{"compound": "Ba2C2Os", "space_group": "Fmmm", "method": "r2SCAN", "density [g/cm³]": 7.10, "energy above competing phases [meV/atom]": 171, "cohesive energy [eV/atom]": 5.40, "states at Fermi level [per eV per atom]": 0.37}
{"compound": "CCrNi", "space_group": "Pnma", "method": "r2SCAN", "remark": "the magnetic order is undecided", "largest atomic moment [μB]": 1.37, "magnetisation [T]": 0.04, "size of the spin polarisation at Fermi level [%]": 10}